Formula  System  Method  Remark  E$_{slab}$+ads − E$_{slab}$ − E$_{ads}$,free [eV]
hexafluoroacetylacetone (enol) adsorbed on bare α-quartz SiO2(0001), closed by siloxane bridges  coverage 0.70 per nm², intact  rev-vdW-DF2//r2SCAN+rVV10  not checked against measurements  -0.45